Computed values

| Formula | Space group | Theory | Film k at 365 nm | Optical constant n of the film at a wavelength of 365 nm |
|---|---|---|---|---|
| Heusler Cu2HfAl | Fm-3m | r2SCAN, with independent particles | 2.08 | 3.25 |
| YCo3Ni2 | Cmmm | r2SCAN, with independent particles | 2.92 | 1.79 |
| cubic AlNiTm₄ | #216 | r2SCAN, with independent particles | 2.78 | 1.75 |
| Hf2Zr2O | P4/mmm | r2SCAN, with independent particles | 2.62 | 1.81 |